{"compound": "tetragonal AlGaBaS4", "space_group": "P4/nbm, No. 125", "system": "neutral Ga self-interstitial, supercell of 28 atoms", "method": "DFT-LDA", "remark": "doubtful: the moment doesn't fit the electron count, so bands are partly filled on this k-mesh", "net spin magnetization integrated over the cell [μ_B]": 0.576, "largest on-site spin moment [μ_B]": 0.185}
{"compound": "tetragonal AuCs5O2Se", "space_group": "P4/mmm, No. 123", "system": "Au-site Zn, 1 out of 4", "method": "DSH", "remark": "doubtful", "net spin magnetization integrated over the cell [μ_B]": 1}
{"compound": "monoclinic Mo2Hf2C3", "space_group": "C2/m, No. 12", "method": "PET-OMat-S (machine-learned potential)", "bulk modulus K [GPa]": 218}
{"compound": "orthorhombic AlZn2PdPt2Ti3", "space_group": "Amm2, No. 38", "method": "MACE-MPA-0 (machine-learned potential)", "formation energy [eV atom⁻¹]": -0.71}
{"compound": "monoclinic Al3InMg2O8", "space_group": "C2/m, No. 12", "system": "neutral Al vacancy (6-fold site), supercell of 28 atoms", "method": "GGA-PBEsol", "net spin magnetization integrated over the cell [μ_B]": 3, "largest on-site spin moment [μ_B]": 0.374}
{"compound": "BiSbSi2O7", "space_group": "C2", "method": "GGA-PBEsol", "harmonic mean of the directional hole effective masses [m₀]": 1.014, "highest Γ-point phonon frequency of the simulation cell [cm^-1]": 1041}
{"compound": "tetragonal Nb2Si", "space_group": "I4/mcm, No. 140", "system": "(100)-oriented surface, film thickness 9.2 Å", "method": "GGA-PBEsol", "specific surface energy [J/m^2]": 3.12}
{"compound": "Hf4NiAl", "space_group": "P4/mcc", "method": "HSE06 hybrid DFT", "calculated VBM–CBM gap [eV]": 0.00}